Within DFT-PBEsol, a neutral Mn-on-Ni antisite (MnNi) in Mn2Ni (space group Pnma) (24 atoms per supercell) (remark: doubtful) is found to have a N(E) within ~0.4 eV of EF of 1.086 states/eV per atom, a spin polarisation in the vicinity of the Fermi level of 4.89 %, a total magnetization of the cell of 4.554 μ_B and a highest spin moment of any atom of 2.202 μ_B.
Zr6CuBi2 (space group P-62m) was studied in vdW-DF3-opt2, where its N(E) within ~0.4 eV of EF equals 0.881 states/eV per atom.
A Co-on-Mg substitution (CoMg) in MgZr2N3 (space group Pnma) (1 in every 8 substituted) was studied in r²SCAN+rVV10, where its N(E) within ~0.4 eV of EF equals 0.170 states/eV per atom, its spin polarisation in the vicinity of the Fermi level equals -4.97 %, its total magnetization of the cell equals 2.337 μ_B and its highest spin moment of any atom equals 2.091 μ_B.
V substituting for Ta (next to 12 Mn, 3 Ta and 1 Ti) in TiTa3Mn8 (space group P3m1) (1 in 9) was studied in DFT-r2SCAN (remark: doubtful), where its N(E) within ~0.4 eV of EF equals 0.870 states/eV per atom, its spin polarisation in the vicinity of the Fermi level equals 26.50 %, its total magnetization of the cell equals 26.82 μ_B and its highest spin moment of any atom equals 1.576 μ_B.
La12PdAuIn4 (space group P-62m) was studied in r²SCAN+SOC, where its N(E) within ~0.4 eV of EF equals 1.164 states/eV per atom.
Within DFT-HSE06, a neutral missing As atom (VAs) in Y2CuZnAs2O2 (space group P-4m2) (32 atoms per supercell) is found to have a N(E) within ~0.4 eV of EF of 0.163 states/eV per atom.
Hf3Zr3C2N4 (space group P3m1) was studied in r²SCAN+SOC, where its N(E) within ~0.4 eV of EF equals 0.255 states/eV per atom.
Within MS-B86bl, a neutral O vacancy (5-fold site) in Ca2IrO4 (space group Cmmm) (28-atom cell) is found to have a N(E) within ~0.4 eV of EF of 0.460 states/eV per atom.
Within HSE12, Y2Au2Hg3 (space group C2/m) is found to have a N(E) within ~0.4 eV of EF of 0.430 states/eV per atom.
A neutral Cu vacancy in Ti2Pt2Cu2InAl (space group P-4m2) (32-atom cell) was studied in DFT-PBEsol, where its N(E) within ~0.4 eV of EF equals 0.474 states/eV per atom.
Within v2-sregTM, a Se-on-S substitution (SeS) (3-fold site) in Bi3S4 (space group R-3m) (1 in every 16 substituted) is found to have a N(E) within ~0.4 eV of EF of 0.327 states/eV per atom.
Within DFT-PBEsol, a Rh-on-Co substitution (RhCo) in Co4InO8 (space group F-43m) (1 in every 8 substituted) is found to have a N(E) within ~0.4 eV of EF of 0.813 states/eV per atom, a spin polarisation in the vicinity of the Fermi level of -29.42 %, a total magnetization of the cell of 1.962 μ_B and a highest spin moment of any atom of 0.253 μ_B.
Within DFT-r2SCAN, Hf3TiRu2 (space group Amm2) is found to have a N(E) within ~0.4 eV of EF of 0.934 states/eV per atom and a mixing energy relative to Hf2Ru and Ti2Ru in the I4/mmm structure of 20.53 meV atom⁻¹.
A neutral Ti-on-Sc antisite (TiSc) in ScTi2Ir9 (space group P4/mmm) (48 atoms per supercell) was studied in DFT-r2SCAN, where its N(E) within ~0.4 eV of EF equals 0.791 states/eV per atom.
A neutral Se-on-Co antisite (SeCo) in a sheet of CoPtSe4 (36 atoms per supercell) was studied in DFT-r2SCAN, where its N(E) within ~0.4 eV of EF equals 0.582 states/eV per atom.
A neutral O interstitial in V4CrCo (space group P4/mmm) (24-atom cell) was studied in TM, where its N(E) within ~0.4 eV of EF equals 0.980 states/eV per atom.
An Au-on-Cu substitution (AuCu) (site 3 of 5) in RuCo4Cu9 (space group P-6m2) (dopant: Au, 11.1%) was studied in DFT-HSE06, where its N(E) within ~0.4 eV of EF equals 0.378 states/eV per atom, its spin polarisation in the vicinity of the Fermi level equals -33.43 %, its total magnetization of the cell equals 9.223 μ_B and its highest spin moment of any atom equals 2.195 μ_B.
Within DFT-HSE06, MoIr4Cu3Al4 (space group C2) is found to have a N(E) within ~0.4 eV of EF of 0.348 states/eV per atom.
O substituting for N (site 2 of 2) in Sc5MoN6 (space group C2/m) (1 in 18) was studied in r²SCAN+D3(BJ)-ATM, where its N(E) within ~0.4 eV of EF equals 0.369 states/eV per atom.
Within BLYP, Sc2TiRh5B2 (space group P4/mbm) is found to have a N(E) within ~0.4 eV of EF of 0.336 states/eV per atom.
Mg2La3C (space group P2/m) was studied in mBEEF (remark: doubtful: the average over energy may be far from the value at the Fermi level itself, and can even change the other way), where its N(E) within ~0.4 eV of EF equals 0.773 states/eV per atom.
Within r²SCAN+rVV10, TaNb4N5 (space group Cm) (remark: doubtful: the average over energy may be far from the value at the Fermi level itself, and can even change the other way) is found to have a N(E) within ~0.4 eV of EF of 0.109 states/eV per atom.
Ta substituting for Ru in Ca2Ru2O7 (space group I41/amd) (1 in 8) was studied in rev-vdW-DF2, where its N(E) within ~0.4 eV of EF equals 0.594 states/eV per atom.
Within DFT-PBEsol, a neutral Ge-on-Si antisite (GeSi) (next to 3 Ge and 1 Si) in Ge7Si3C4 (space group Cm) (42 atoms per supercell) is found to have a N(E) within ~0.4 eV of EF of 0.189 states/eV per atom.
Within r²SCAN+rVV10, an Ir-on-Pt substitution (IrPt) (next to 1 Al, 2 Ge, 4 Pt and 4 Sc) in Sc2Pt4AlGe (space group Amm2) (1 in every 12 substituted) is found to have a N(E) within ~0.4 eV of EF of 0.325 states/eV per atom.
A neutral missing Ga atom (VGa) (site 2 of 4) in Sc2TiGa9 (space group P4/mmm) (24 atoms per supercell) was studied in rev-vdW-DF2, where its N(E) within ~0.4 eV of EF equals 0.394 states/eV per atom.
Within DFT-PBEsol, LaAuGa6 (space group P4/mmm) is found to have a N(E) within ~0.4 eV of EF of 0.279 states/eV per atom.
Co2HfSi2 (space group I4/mmm) was studied in BLYP, where its N(E) within ~0.4 eV of EF equals 0.548 states/eV per atom.
Cu3Sn (space group P63/mmc) was studied in HSE03, where its N(E) within ~0.4 eV of EF equals 0.220 states/eV per atom.
A neutral missing N atom (VN) in Ga2NAs (space group R3m) (28 atoms per supercell) was studied in DFT (LDA) (remark: doubtful), where its N(E) within ~0.4 eV of EF equals 0.173 states/eV per atom.
Within DFT-r2SCAN, a neutral Rh-on-Y antisite in YRh2Sn (space group P4/mmm) (32-atom cell) is found to have a N(E) within ~0.4 eV of EF of 0.540 states/eV per atom.
LaGe5 (space group Immm) was studied in DFT-HSE06, where its N(E) within ~0.4 eV of EF equals 0.345 states/eV per atom.